Calculated properties

Crystal & Case & Functional & Remark & Energy of the initial state relative to the neutral passivated site alone and H2S in the gas [eV] \\
\hline
SiO$_2$ on biaxially strained Si$_{0.75}$Ge$_{0.25}$(001) (in-plane lattice constant of Si) & Si dangling bond (backed by two Si and one Ge, a centre of the Pb family) near the interface, 0.9 Å into the Si0.75Ge0.25 from interface 1, total charge 0, reaction: Si-H + H2S → Si-SH + H2 & HSE06 hybrid DFT & one path at one site in one model; the reactants have a lower arrangement; not checked against measurements & 1.03 \\